| Formula | Symmetry | System | Functional | Remark | Result |
|---|---|---|---|---|---|
| Bi₂S₂Se(100) surface | Immm, orthorhombic | 12.2-Å-thick slab | MACE-MPA-0+D3(BJ) (machine-learned potential) | doubtful: the cells may differ in a second way, such as a distortion that only some of them made, so their differences needn't come from the stated change | surface energy σ 0.47 J m-2 |
| Nb₂VC₂(001) surface | C2/m, monoclinic | 22.1-Å-thick slab | r2SCAN+D3(BJ)-ATM+SOC | - | work function 3.21 eV |
| CdHg2S3 | Cc | - | r²SCAN | - | electron effective mass m* 0.04 m_0 |
| CaMgSb2 | Pmmn | (100) surface, 8.7 Å film | PBEsol | - | E_vac − E_CBM 3.66 eV |